First-principles data

According to r2SCAN meta-GGA, an O atom (bonded to 1 Ga and 2 Zn; 3.99 Å from the defect) at an O vacancy (charge 0; the missing O was bonded to 1 In, 2 Ga and 1 Zn; nearest metals Ga at 1.5 Å, Ga at 1.7 Å, Zn at 2.2 Å, In at 2.4 Å and Ga at 3.5 Å) in amorphous-phase InGaZnO₄ (remark: such values missed their lab check; a learned potential made the glass) has a C_Q(¹⁷O) of -4.37 MHz and an asymmetry parameter η of the electric field gradient tensor of 0.36.